## Ga$_3$Ge$_2$Mg$_8$ (space group Cmmm, No. 65)
DFT-r2SCAN results
electrons per atom (filled shells, Ga 4s): 1.6
band centre from the Fermi level (filled shells, Ga 4s): -6.07 eV
electrons per atom (filled shells, Ga 4p): 3.2
band centre from the Fermi level (filled shells, Ga 4p): -2.49 eV
electrons per atom (filled shells, Ge 4s): 1.7
band centre from the Fermi level (filled shells, Ge 4s): -8.68 eV

## KCoTc2O8 (space group P-3)
r2SCAN+U results
electrons per atom (filled shells, K 3p): 6.0
band centre from the Fermi level (filled shells, K 3p): -14.35 eV
electrons per atom (filled shells, Co 3d): 7.2
band centre from the Fermi level (filled shells, Co 3d): -4.13 eV
electrons per atom (filled shells, Tc 4d): 4.3
band centre from the Fermi level (filled shells, Tc 4d): -7.38 eV